First-principles data

[r²SCAN on HSE06 geometries] wurtzite ZnO (P63mc), Pd on Zn's site, charge +1, spin 3/2, about C3v symmetry, nucleus: Zn with 4 O at 1.96 to 2.01 Å, 3.29 Å from the atom with the most spin, mean of 3 alike: quadrupole coupling eQVzz/h of ⁶⁷Zn = 9.24 MHz, net spin on the atom (in its Voronoi cell) = 0.006 electrons